PBE0@PBE gives ZrSi2O6 in C2 a calculated minimum direct band gap of 7.990 eV.